First-principles data

Calculations on Pb4CdTe3S2 (Imm2) with r²SCAN (remark: doubtful: the cell and its end members may not have kept one structure) yield a mixing enthalpy with respect to Immm Pb4CdTe5 and Immm Pb4CdS5 of 51.59 meV/atom.